According to BEEF-vdW, Fe4GaSn2Ge [I4mm] (remark: doubtful: it includes the strain energy of another functional's geometry) has an energy of mixing from Fe4Ga3Ge and Fe4Sn3Ge in the P4/mmm structure of 0.549 meV/atom.